Calculated properties

PBEsol ΔSCF on r2SCAN+rVV10 geometries run on α-cristobalite SiO2(101) slab with single (Q3) silanols at a coverage of 4.9 nm⁻², Cl atom (in Cl2Si; bonded to Si; one of 2 alike) of reacted SiCl2 (turned into Cl2HOSi (with OH from the slab, on Si)), coverage 0.61 per nm² (remark: not checked against measurements; other products may be lower) finished: ΔE_B(Cl 2p3/2) relative to Si-bonded Cl in SiCl2 gas = -0.63 eV
PBEsol ΔSCF on r2SCAN+rVV10 geometries run on Ru(0001)-p(2×2)-O (θ = 1/4, hcp sites), Cl atom (bonded to Si) of intact adsorbed SiH2Cl2, coverage 0.99 per nm² (remark: not checked against measurements; at best metastable, as a reacted form is lower; the hole is probably overscreened in this small cell; a charge-transfer final state, so the main line may lie higher) finished: Cl 2p3/2 BE shift (after adding the work function of the surface without adsorbates, reference: Cl attached to Si in SiH2Cl2 vapor) = -1.15 eV